Calculated properties

Task: estimate the AM05 result for Cs4MoS4 [P-43m].
Answer: maximum local spin moment 1.383 μB